Computed values

- Pt3Mn(0001) slab in P6_3/mmc, 6.8 Å film: DFT (PBEsol) net spin moment 1.1 μB per atom